Calculated properties

HSE06 predicts that CuTa₂W₅ (Pm, No. 6) (in the TiTa₂W₅ lattice) has a calculated band gap of 0.00 eV.
WC gives Hf₄N₃ (R-3m, No. 166) (-1.5% (0001) biaxial strain) a density of states within about 0.2 eV of the Fermi level of 0.433 states/eV per atom.